Calculated properties

Calculations on a perovskite CaTiO3 supercell of 8 formula units with 2 Ca replaced by Gd and another 1 Ca removed (lowest arrangement found, stress-free, space group Pm, pseudocubic axes a ≤ b ≤ c) with PBEsol on r2SCAN+rVV10 geometries (remark: not checked against measurements) yield a mean Born effective charge of Ti along a of 6.79 e, a mean Born effective charge of Ti along b of 6.48 e, a mean Born effective charge of Ti along c of 6.49 e, a mean Born effective charge of O along a of -3.08 e, a mean Born effective charge of O along b of -2.99 e and a mean Born effective charge of O along c of -3.02 e.